formula; system; functional; remark; ΔG(separated reactants → product complex) at 25 °C [kJ mol⁻¹]
the aqueous cleavage of the Si-N bond of SiF3-NHCH3 (a cluster model of SiCN) by acid hydrolysis with H3O⁺; 3 further explicit waters, etchant at 1 mol/L, associative path; ωB97M-V/SMD//B3LYP-D4; "this method missed its lab check; probably too high, as the hydronium must stay beside the bond"; -70.0